* anatase cell of 8 TiO2 units with 1 Be and 1 W occupying Ti positions, fully optimized lattice, most stable atomic arrangement found: HSE06 on r2SCAN+rVV10 geometries (remark: the same calculation in r2SCAN+rVV10 missed its lab check; the rutile cell is partly reconstructed; these methods wrongly put other TiO2 phases below rutile) ΔE vs. rutile -43.7 meV per formula unit
* MoSi2 (C11b structure) with Mo replaced by Si at the (112)[1-10] STGB, 1.22 solute atoms/nm²: r2SCAN + Landauer transport (remark: this method missed its lab check on pure metals' clean boundaries; may not be converged; sensitive to the cell, as the crystal has few channels) ΔRA relative to the clean boundary 7.5 fΩ m², ASR (area-specific resistance) 22.4 fΩ m², mean probability of electron backscattering at the interface 74.4 %, conductance per area from the Landauer formula 0.03324 ×10¹⁵ S/m²
* formation of dissolved [Ba(C2O4)(H2O)8] from [Ba(H2O)9]²⁺ and C2O4²⁻ in water with release of H2O, ligand, in any protonation state: oxalate: ωB97M-V/C-PCM//B3LYP-D4 with no outer waters (remark: the same calculation in ωB97M-V/SMD missed its lab check) decadic logarithm of the complexation constant at 25 °C 8.5
* a 3-layer stack of H-MoTe2 in AbA CaC AbA stacking, sites lettered from the bottom, anions in capitals, doped by two symmetric gates, carriers at 300 K, atoms held fixed: rev-vdW-DF2 with spin-orbit coupling (remark: not checked against measurements) fraction of carriers in layer 1 from the bottom at an electron density of 1×10¹³ cm⁻² 0.23, fraction of carriers in layer 2 from the bottom at an electron density of 1×10¹³ cm⁻² 0.53, fraction of carriers in layer 3 from the bottom at an electron density of 1×10¹³ cm⁻² 0.23, fraction of carriers in layer 1 from the bottom at an electron density of 3×10¹³ cm⁻² 0.26, fraction of carriers in layer 2 from the bottom at an electron density of 3×10¹³ cm⁻² 0.48, fraction of carriers in layer 3 from the bottom at an electron density of 3×10¹³ cm⁻² 0.26
* amorphous In-Ga-Zn oxide (In:Ga:Zn = 5:1:6), In atom (bonded to 4 O; to 5 O without the defect; 2.45 Å from the defect) at an O vacancy (charge 0; the missing O was bonded to 2 In and 2 Zn; nearest metals Zn at 2.1 Å, In at 2.3 Å, Zn at 2.3 Å, In at 2.5 Å and Zn at 2.9 Å): LAK on r2SCAN geometries (remark: such values missed their lab check, which had only other elements; a learned potential made the glass; it may ionize in a larger cell) QCC C_Q for In-115 360 MHz
* underdense amorphous InGaZnO4 of density 4.75 g/cm³, O atom (neighbours Zn at 1.98 Å (which has 4 O), In at 2.10 Å (4 O), Zn at 2.11 Å (4 O), In at 2.17 Å (5 O); 2.49 Å from the defect) at an O vacancy (charge +2; the missing O was bonded to 1 In, 1 Ga and 1 Zn; nearest metals Ga at 2.1 Å, In at 2.5 Å, Zn at 2.5 Å, In at 3.3 Å and Ga at 3.4 Å): LAK on r2SCAN geometries (remark: such values missed their lab check; a learned potential made the glass) nuclear quadrupole coupling constant C_Q of ¹⁷O -2.48 MHz, electric-field-gradient (EFG) asymmetry η 0.71
* gas-phase dissociative ionization e⁻ + SnHMe3 → SnHMe2 + CH3⁺ + 2 e⁻: B2GP-PLYP-D3(BJ)//ωB97X-D3(BJ) (remark: not checked against measurements) minimum energy thermochemically required for the reaction at 0 K 12.68 eV
* amorphous In-Ga-Zn oxide (In:Ga:Zn = 4:1:1), Zn atom (neighbours O at 1.96, 2.04 and 2.04 Å; H at 1.75 Å; nearest metal In at 3.01 Å; 1.75 Å from the defect) at an O vacancy holding two H (charge 0; as two H on metals; the missing O was bonded to 2 In, 1 Ga and 1 Zn; nearest metals Ga at 2.0 Å, In at 2.4 Å, Zn at 2.4 Å, In at 2.5 Å and In at 3.2 Å): r2SCAN ΔSCF (remark: not checked against measurements; a learned potential made the glass) ΔEB(Zn 2p) with respect to the pristine-film Zn average 0.37 eV
* amorphous indium gallium oxide with an atomic In:Ga ratio of 3:1, In atom (bonded to 6 O at 2.11 to 2.43 Å), quenched structure 1, no defects: HSE06 on r2SCAN geometries (remark: such values missed their lab check, which had only other elements; a learned potential made the glass; the sign means little, as η is near 1) QCC C_Q for In-115 -196 MHz
* hydroxylated anatase TiO2(001), OH_t density = 4.7 nm⁻² (t = terminal), reaction O-H* + MoO2Cl2 → O-MoO2Cl* + HCl (first ligand exchange), surface supercell of 1.28 nm²: r2SCAN+rVV10 Bader charge of the reacting Mo atom at the transition state 2.56 e, Bader charge of the reacting Cl atom at the transition state -0.65 e
* bare Ru(0001), surface Ru atom (bonded to 2 H and 9 Ru; level with the adsorbate-free surface's top heavy atom) beside reacted H2 (split into 2 × H (on Ru)), coverage 0.99 per nm²: r2SCAN on r2SCAN+rVV10 geometries (remark: other products may be lower) Bader effective charge of ruthenium in the ground state 0.10 e, q_Bader(Ru) with the core hole (hole charge included) -0.20 e
* tetragonal (P42/nmc) HfO2 with La on 6.25% of the cation sites and Nb on 6.25% of the cation sites, stress-free, one quasi-random Hf28La2Nb2O64 cell: r2SCAN+rVV10 (remark: the tetragonal cell is distorted, and is tetragonal only on average) mass per unit volume 9.962 g cm⁻³, effective infrared-active mode frequency 222 cm⁻¹
* the reaction MoH2Cp2(g) + 5 HCHO(g) → Mo(s) + 5 C2H2(g) + 5 CO(g) + 6 H2(g): ωB97M-V with measured sublimation enthalpies (remark: this method missed its lab check) reaction enthalpy at 298 K 9.27 eV
* Ba-alloyed SrTiO3 perovskite with 3 Ba on the Sr sublattice per 4 formula units, lowest arrangement found, (111) film at +2% biaxial strain, space group Pm, pseudocubic axes a ≤ b ≤ c: LDA (remark: not checked against measurements; for one orientation of the dopants) length of lattice vector a 3.962 Å, unit-cell dimension b 3.969 Å, c lattice parameter 3.969 Å, cell volume divided by the number of formula units 62.38 Å^3, mean interoctahedral B–X–B bond angle 172.3 deg, largest absolute difference between a cell angle and 90° 1.1 deg
* Zr(NEtMe)4 adsorbed on bare Cu2O(111), molecularly adsorbed at 0.81 per nm²: r2SCAN+rVV10 (remark: the surface is metastable, as it has a lower form) largest C-N bond length change upon adsorption -0.040 Å
* Si2W [I4/mmm, tetragonal], In diffusion by exchange with a vacancy, replacing silicon, with a silicon-site vacancy as its partner: optB86b-vdW on r2SCAN geometries (remark: not checked against measurements; may not be converged with the cell's size) solute–vacancy binding energy (positive = attractive) 0.20 eV